DFT results

Ca4PTaS8 (C2/m) / GGA-PBE / mass per unit volume: 3.255 g/cc / mean distance to the closest neighbouring atom: 2.532 Å / cell parameter a: 15.05 Å / unit cell dimension b: 4.754 Å / unit-cell edge length c: 9.410 Å / β angle of the conventional unit cell: 107.7 degrees
GeTi2O6 (C2) / GGA-PBEsol / average volume per atom: 16.7 A^3/atom